Simulation summary

With B2GP-PLYP-D3(BJ)//ωB97X-D3(BJ), we obtain for the dissociative (e,2e) reaction of gas-phase CrO(OH) leading to neutral Cr(OH) and the O⁺ ion (remark: not checked against measurements) an E$_{th}$ (thermochemical, 0 K) of 19.07 eV.
With ωB97M-V//ωB97X-D3(BJ), we obtain for the electron-attachment-induced cleavage of vapor-phase FeH(CO)$_{3}$ into neutral Fe(CO)$_{3}$ and the atomic hydrogen anion (remark: not checked against measurements) an E$_{th}$ (thermochemical, 0 K) of 1.90 eV.
Calculations on the gas-phase ion-pair formation e⁻ + Ta(NtBu)H → Ta(NtBu)⁺ + H⁻ + e⁻ with CCSD(T)//ωB97X-D3(BJ) (remark: not checked against measurements; a ground state's spin is unsure; lacks the spin-orbit correction) yield an E$_{th}$ (thermochemical, 0 K) of 8.71 eV.
Calculations on the electron-attachment-induced cleavage of vapor-phase GeCl$_{3}$(NC$_{4}$H$_{8}$) into neutral GeCl$_{2}$(NC$_{4}$H$_{8}$) and the atomic chlorine anion (ligand: pyrrolidino) with r2SCAN-D4//ωB97X-D3(BJ) (remark: not checked against measurements) yield an E$_{th}$ (thermochemical, 0 K) of 0.09 eV.
Calculations on the electron-attachment-induced cleavage of vapor-phase HO$_{2}$ into neutral O$_{2}$ and the atomic hydrogen anion (parent molecule: hydroperoxyl radical) with B2GP-PLYP-D3(BJ)//ωB97X-D3(BJ) (remark: not checked against measurements) yield an E$_{th}$ (thermochemical, 0 K) of 1.35 eV.
With PBE0-D3(BJ)//ωB97X-D3(BJ), we obtain for the gas-phase dissociative ionization e⁻ + Me2NNH2 → (CH3)2NNH + H⁺ + 2 e⁻ (parent molecule: 1,1-dimethylhydrazine) an E$_{th}$ (thermochemical, 0 K) of 16.85 eV.
Calculations on the gas-phase dissociative ionization e⁻ + n-C3F7OCF=CF2 → CF3CF2CFOCFCF2 + F⁺ + 2 e⁻ (parent molecule: perfluoro(propyl vinyl ether)) with r2SCAN-D4//ωB97X-D3(BJ) yield an E$_{th}$ (thermochemical, 0 K) of 22.54 eV.
Calculations on the gas-phase ion-pair formation e⁻ + CoHF → CoF⁺ + H⁻ + e⁻ with ωB97M-V//ωB97X-D3(BJ) (remark: not checked against measurements) yield an E$_{th}$ (thermochemical, 0 K) of 10.82 eV.
With PBE0-D3(BJ)//ωB97X-D3(BJ), we obtain for the gas-phase ion-pair formation e⁻ + ZnEt(OiPr) → ZnEt⁻ + OiPr⁺ (rearranged) + e⁻ (remark: not checked against measurements) an E$_{th}$ (thermochemical, 0 K) of 8.51 eV.
Calculations on the gas-phase ion-pair formation e⁻ + IrCp(CO)(PMe3) → IrCp(CO)⁻ + PMe3⁺ + e⁻ with r2SCAN-D4//ωB97X-D3(BJ) (remark: not checked against measurements) yield an E$_{th}$ (thermochemical, 0 K) of 9.01 eV.
Calculations on the electron-attachment-induced cleavage of vapor-phase WO$_{2}$I into neutral WO$_{2}$ and the atomic iodine anion with B2GP-PLYP-D3(BJ)//ωB97X-D3(BJ) (remark: not checked against measurements) yield an E$_{th}$ (thermochemical, 0 K) of 0.71 eV.
Calculations on the electron-attachment-induced cleavage of vapor-phase MoClBr into neutral MoCl and the atomic bromine anion with PBE0-D3(BJ)//ωB97X-D3(BJ) (remark: not checked against measurements) yield an E$_{th}$ (thermochemical, 0 K) of 0.06 eV.
With CCSD(T)//ωB97X-D3(BJ), we obtain for e + MoOI$_{2}$ → O + MoI$_{2}$+ + 2e (dissociative ionization, gas phase) (remark: not checked against measurements; some of this molecule's thresholds have a large triples correction) an E$_{th}$ (thermochemical, 0 K) of 14.79 eV.
Calculations on the gas-phase dissociative electron attachment e⁻ + ReCl3 → ReCl2 + Cl⁻ with ωB97M-V//ωB97X-D3(BJ) (remark: not checked against measurements) yield an E$_{th}$ (thermochemical, 0 K) of -0.26 eV.
With B2GP-PLYP-D3(BJ)//ωB97X-D3(BJ), we obtain for the dissociative (e,2e) reaction of gas-phase RuS$_{2}$ leading to neutral RuS and the S⁺ ion (remark: not checked against measurements; a ground state's spin is unsure) an E$_{th}$ (thermochemical, 0 K) of 14.22 eV.
Calculations on the gas-phase ion-pair formation e⁻ + Si(NCO)3 → Si(NCO)2⁺ + NCO⁻ + e⁻ with PBE0-D3(BJ)//ωB97X-D3(BJ) (remark: not checked against measurements) yield an E$_{th}$ (thermochemical, 0 K) of 8.97 eV.
Calculations on electron-impact cracking of Ir(CO)(N$_{2}$) gas to Ir(N$_{2}$)⁺ + CO + 2e⁻ with ωB97M-V//ωB97X-D3(BJ) (remark: not checked against measurements; unsure, as CCSD(T) disagrees) yield an E$_{th}$ (thermochemical, 0 K) of 10.76 eV.
Calculations on the gas-phase dissociative ionization e⁻ + RuCp(SiH3)(CO) → RuCp(SiH3) + CO⁺ + 2 e⁻ with r2SCAN-D4//ωB97X-D3(BJ) (remark: not checked against measurements) yield an E$_{th}$ (thermochemical, 0 K) of 17.02 eV.
With CCSD(T)//ωB97X-D3(BJ), we obtain for the dissociative (e,2e) reaction of gas-phase VOF$_{3}$ leading to neutral VOF$_{2}$ and the F⁺ ion (remark: not checked against measurements; some of this molecule's thresholds have a large triples correction) an E$_{th}$ (thermochemical, 0 K) of 22.42 eV.
Calculations on the reaction CdBr(g) + e⁻ → Cd⁺(g) + Br⁻(g) + e⁻ with ωB97M-V//ωB97X-D3(BJ) (remark: not checked against measurements) yield an E$_{th}$ (thermochemical, 0 K) of 7.06 eV.
With CCSD(T)//ωB97X-D3(BJ), we obtain for e + CF$_{3}$SH → F + CF$_{2}$SH+ + 2e (dissociative ionization, gas phase) (parent molecule: trifluoromethanethiol) (remark: not checked against measurements) an E$_{th}$ (thermochemical, 0 K) of 12.79 eV.
Calculations on the gas-phase dissociative electron attachment e⁻ + CCl2I2 → CCl2I⁻ + I with CCSD(T)//ωB97X-D3(BJ) (remark: not checked against measurements) yield an E$_{th}$ (thermochemical, 0 K) of -0.63 eV.
With r2SCAN-D4//ωB97X-D3(BJ), we obtain for the neutral Cl loss channel in DEA to gaseous BCl(NH$_{3}$) leaving B(NH$_{3}$)⁻ as a loosely bound complex (remark: not checked against measurements) an E$_{th}$ (thermochemical, 0 K) of 1.30 eV.
With CCSD(T)//ωB97X-D3(BJ), we obtain for the gas-phase dissociative electron attachment e⁻ + BMe2(OAc) → BMe2⁻ + OAc (remark: not checked against measurements) an E$_{th}$ (thermochemical, 0 K) of 5.62 eV.
Calculations on the gas-phase dissociative electron attachment e⁻ + MgH(OEt) → Mg(OEt) + H⁻ with CCSD(T)//ωB97X-D3(BJ) (remark: not checked against measurements) yield an E$_{th}$ (thermochemical, 0 K) of 2.25 eV.
With r2SCAN-D4//ωB97X-D3(BJ), we obtain for the RuI⁻ + O dissociation channel of electron attachment to an isolated RuOI molecule (remark: not checked against measurements; a ground state's spin is unsure) an E$_{th}$ (thermochemical, 0 K) of 3.55 eV.
Calculations on the gas-phase dissociative ionization e⁻ + BCl2(NMe3) → BCl(NMe3) + Cl⁺ + 2 e⁻ with CCSD(T)//ωB97X-D3(BJ) (remark: not checked against measurements) yield an E$_{th}$ (thermochemical, 0 K) of 17.17 eV.
With CCSD(T)//ωB97X-D3(BJ), we obtain for the gas-phase dissociative electron attachment e⁻ + PH2(NMe2) → PH2⁻ + NMe2 (remark: not checked against measurements) an E$_{th}$ (thermochemical, 0 K) of 1.59 eV.
With B2GP-PLYP-D3(BJ)//ωB97X-D3(BJ), we obtain for the gas-phase ion-pair formation e⁻ + GaCl2(NHtBu) → GaCl2⁻ + NHtBu⁺ (rearranged) + e⁻ (remark: not checked against measurements) an E$_{th}$ (thermochemical, 0 K) of 5.43 eV.
With ωB97M-V//ωB97X-D3(BJ), we obtain for e + SnF(OH)$_{2}$ → F + Sn(OH)$_{2}$+ + 2e (dissociative ionization, gas phase) (remark: not checked against measurements) an E$_{th}$ (thermochemical, 0 K) of 12.35 eV.
With B2GP-PLYP-D3(BJ)//ωB97X-D3(BJ), we obtain for the gas-phase dissociative electron attachment e⁻ + Mo(NtBu)(OH) → Mo(OH) + NtBu⁻ (remark: not checked against measurements) an E$_{th}$ (thermochemical, 0 K) of 4.96 eV.
Calculations on e + SiBrI$_{2}$ → Br + SiI$_{2}$+ + 2e (dissociative ionization, gas phase) with PBE0-D3(BJ)//ωB97X-D3(BJ) (remark: not checked against measurements) yield an E$_{th}$ (thermochemical, 0 K) of 11.02 eV.